First-principles data

According to r2SCAN+SOC, a zinc-on-gallium substitution in tetragonal Ga1 Rh1 Ru1 Ta1 [I-4m2] (site fraction 1/8) has a ΔE_sub of 0.28 eV.
At the PET-MAD-S 1.6 (machine-learned potential) level, monoclinic Cu1 Ga5 Pd6 [P2/m] (remark: doubtful: it relaxed to a cell whose proportions differ from the given one's by over 8%; without LO-TO splitting) shows a highest phonon wavenumber at q = 0 (without LO–TO splitting) of 233 cm^-1.
According to optB86b-vdW, Rh2CoAl4 [P4/mmm] has a near-Fermi-level density of states (DOS, window half-width ≈ 0.4 eV) of 0.467 states/eV per atom.
At the HSE06 level, triclinic Cd1 Cu2 Se3 Sn1 Te1 [P1] shows a calculated largest spacing between adjacent energy levels near the Fermi level of 0.722 eV and a calculated HOMO-LUMO energy gap ΔE_HL of 0.722 eV.
According to r2SCAN, the (111) facet of vacancy-ordered double perovskite cesium tellurium chloride [Fm-3m] (12.0 Å thick layer) has a calculated minimum direct energy gap of 3.098 eV.
According to r2SCAN, B substituting for Si in CaZrSi2O7 [C2] (1 in 6) has a calculated largest spacing between adjacent energy levels near the Fermi level of 4.057 eV and a calculated HOMO-LUMO energy gap ΔE_HL of 0.935 eV.
According to HSE06, triclinic Au5 Ba2 Br10 Rb13 [P1] (dopants close together) (remark: doubtful: it includes the strain energy of another functional's geometry) has a binding energy E_b of the defect pair (negative for attraction) of 0.207 eV.
At the r2SCAN level, a gallium-on-indium substitution in rhombohedral Al6 In1 Sb7 [R3m] (site fraction 1/4) shows a lattice parameter a of 4.397 angstrom, a cell length c of 75.31 angstrom, a ⟨d⟩ from the doped site to its 4 NNs of 2.647 angstrom and a lattice volume change on a per-atom basis of -0.729 %.
At the r2SCAN level, hexagonal calcium ruthenium trioxide (CaRuO3) [P6_322] shows a near-Fermi-level density of states (DOS, window half-width ≈ 0.4 eV) of 0.570 states/eV per atom.
According to r2SCAN, B substituting for Zn in Cd2HgZnTe4 [Amm2] (1 in 4) (remark: doubtful) has a ΔE_sub of 3.54 eV.
According to HSE06, a sulfur-on-oxygen substitution (5-fold site) in monoclinic Mg1 O6 Sr2 Te1 [C2/m] (site fraction 1/24) has a calculated largest spacing between adjacent energy levels near the Fermi level of 4.059 eV and a calculated HOMO-LUMO energy gap ΔE_HL of 4.059 eV.
According to PET-OMat-S (machine-learned potential), a neutral copper vacancy defect (next to 4 Co, 6 Cu and 2 Ni) in orthorhombic Co3 Cu4 Ni1 [Amm2] (32-atom simulation cell, with respect to the elemental phases) has a ΔE_f of 1.31 eV.
At the r2SCAN+SOC level, the (100) facet of tetragonal Ca1 Ga1 Ge1 Rh2 [I4mm] (10.4 Å thick layer) shows a near-Fermi-level density of states (DOS, window half-width ≈ 0.2 eV) of 0.543 states/eV per atom.
At the r2SCAN+rVV10 level, P substituting for N (site 1 of 3) in Al5BN3As3 [P3m1] (1 in 12) shows a ΔE_sub of 1.24 eV.
At the HSE06 level, the (001) surface of K2MgH4 [I4/mmm] (6.7 Å film) shows a calculated minimum direct energy gap of 3.602 eV.
At the HISS+SOC level, the (110) facet of monoclinic Ag3 Rb1 Te2 [C2/m] (8.7 Å thick layer) (remark: doubtful: it includes the strain energy of another functional's geometry) shows an E_surf of 0.26 J/m2.
At the HSE06 level, the (11-20) facet of trigonal Ir7 Rh2 [P-31m] (4.7 Å thick layer) (remark: doubtful: it includes the strain energy of another functional's geometry) shows an E_surf of 3.11 J/m2.
According to HSE06, monoclinic B5 H3 O11 Sr2 [C2] has a calculated largest spacing between adjacent energy levels near the Fermi level of 7.323 eV and a calculated HOMO-LUMO energy gap ΔE_HL of 7.323 eV.
At the r2SCAN+D3(BJ) level, a phosphorus-on-selenium substitution in monoclinic O1 Se1 Te1 [P2_1/m] (site fraction 1/8) shows a lattice parameter a of 4.329 angstrom, a b-axis lattice constant of 3.705 angstrom, a cell length c of 7.748 angstrom, a ⟨d⟩ from the doped site to its 2 NNs of 2.541 angstrom and a lattice volume change on a per-atom basis of -0.415 %.
According to PBEsol, monoclinic Se3 Sn3 Te1 [P2_1/m] has a volume per atom of 29.2 Å3/atom.
At the EAM (force field) level, tetragonal Au1 Cu8 [I4/mmm] shows a bulk modulus B of 179 GPa.
According to PBEsol, the (10-10) facet of rhombohedral Bi1 Mg5 [R32] (8.0 Å thick layer) has a near-Fermi-level density of states (DOS, window half-width ≈ 0.2 eV) of 0.436 states/eV per atom.
At the r2SCAN level, Au substituting for W in hP12-WB2 [P63/mmc] (6.25% Au) shows a near-Fermi-level density of states (DOS, window half-width ≈ 0.4 eV) of 0.255 states/eV per atom.
At the r2SCAN level, the (0001) facet of rhombohedral Ni3 Rh2 [R-3m] (10.3 Å thick layer) shows a magnetic moment of 0.85 μ_B/atom.
According to r2SCAN+rVV10, a neutral oxygen interstitial in β-manganese dioxide [P4_2/mnm] (24-atom simulation cell) has a near-Fermi-level density of states (DOS, window half-width ≈ 0.4 eV) of 0.088 states/eV per atom, a net spin magnetization integrated over the cell of 0.000 μB and a largest local magnetic moment (spin contribution) of 2.369 μB.
According to r2SCAN, Hf substituting for V in B2 VRu [Pm-3m] (1 in 16) has a lattice parameter a of 3.003 angstrom, a ⟨d⟩ from the doped site to its 8 NNs of 2.688 angstrom and a lattice volume change on a per-atom basis of 1.730 %.
According to mBEEF, Nb8CuRh7 [C2/m] (far pair) has a near-Fermi-level density of states (DOS, window half-width ≈ 0.4 eV) of 0.815 states/eV per atom.
According to PBEsol, a hafnium-on-titanium substitution in cubic Si1 Ti3 [Pm-3n] (site fraction 1/24) has a ΔE_sub of 0.40 eV.
According to HSE06, Co3Cu3Ni2 [P2/m] (remark: doubtful: it includes the strain energy of another functional's geometry) has a ΔH_mix relative to Co3Ni5 (P2/m) and Co3Cu5 (P2/m) of 9.209 meV atom⁻¹.
At the HSE06 level, a cadmium-on-indium substitution in tetragonal ordered Hf0.5Zr0.5In0.5Al0.5 [P4mm] (site fraction 1/8) shows a near-Fermi-level density of states (DOS, window half-width ≈ 0.4 eV) of 0.533 states/eV per atom.
At the PET-OMat-S (machine-learned potential) level, tetragonal Ag1 In2 Na1 Te4 [I-42m] shows a bulk modulus B of 28 GPa.
At the WC level, monoclinic K1 O3 Ru1 [P2_1/c] shows a calculated electronic band gap of 0.00 eV.